First-principles data

Calculations on Ga₂AlPAs₂ [I-4m2, no. 119] (biaxially strained by +3% in the (001) plane) with PET-MAD-S 1.6 (machine-learned potential) yield a volume of 22.7 A^3/atom.

With r2SCAN meta-GGA, we obtain for MoHfS₄ [Cmmm, no. 65] a density of 5.399 g/cm³, a mean NN distance of 2.429 Å, a lattice parameter a of 8.423 Å, a b-axis lattice constant of 8.491 Å, a c of 3.463 Å and a mean Hf-site bond distance (CN = 6) of 2.505 Å.

Calculations on Al₃PN₂ [Cmc2₁, no. 36] (-4.5% [001] uniaxial strain) with DFT (PBE) yield a maximum first-shell bond length around nitrogen of 1.961 Å and a ⟨ε_⊥⟩ of 1.085 %.

Calculations on Cd2SeTe [R3m] (+2.4% biaxial strain in the (0001) plane) with PET-OMat-S+D3(BJ) (machine-learned potential) yield an energy relative to the unstrained structure of 8.224 meV/atom and an average in-plane stress (tensile positive) of 1.716 GPa.

Experiment gives unstrained CsBr (CsCl type, Pm-3m) an electronic permittivity of 2.8 (infrared reflectivity oscillator fit). Experiment gives unstrained CsBr (Pm-3m) a refractive index of 1.67 (infrared optical material). With DFT (PBEsol), we obtain for CsBr [Fm-3m, no. 225] (lattice parameters set to CsCl values) a mean electronic dielectric constant ε_∞ of 2.870, a directionally averaged long-wavelength refractive index of 1.694 and an optical birefringence (extraordinary minus ordinary) of 0.000.

Calculations on TiSn₃S₅Se₃ [P3m1, no. 156] (-1.2% [1-100] uniaxial strain) with PBE+D3(BJ) yield a volume of 22.5 A^3/atom.

Calculations on Ga5P2As3 [Imm2] with r2SCAN+D3(BJ) (remark: doubtful: it includes the strain energy of another functional's geometry) yield an enthalpy of formation of -0.46 eV/atom.

With HSE03, we obtain for a sheet of HfSe₂ a computed energy band gap of 1.15 eV.

With r2SCAN+rVV10, we obtain for Pd₄GeSi [P-6m2, no. 187] (lattice parameters set to Ni₄GeSi values) an electronic DOS in a window of about ±0.2 eV centered on the Fermi energy of 0.293 states/eV per atom.

Calculations on HfZrO₄ [P2₁/m, no. 11] with DFT-LDA yield a computed minimum direct energy gap of 4.277 eV.

When HgS (P3121) is measured, a = 4.149, c = 9.495 Å (α, cinnabar) and the density is 8.187 g/cm³ (cinnabar, 298 K, X-ray density). With DFT (PBEsol), we obtain for HgS [P3₁21, no. 152] a lattice parameter a of 3.868 Å, a c of 9.497 Å, a density of 9.417 g/cm³ and a mean NN distance of 2.651 Å.

Calculations on a sheet of WMoS₄ (+1.5% in-plane uniaxial strain perpendicular to the shortest lattice vector, other dimensions fixed) with DFT (PBEsol) (remark: doubtful) yield a harmonic average of the effective mass of holes over crystal directions of 0.477 mₑ.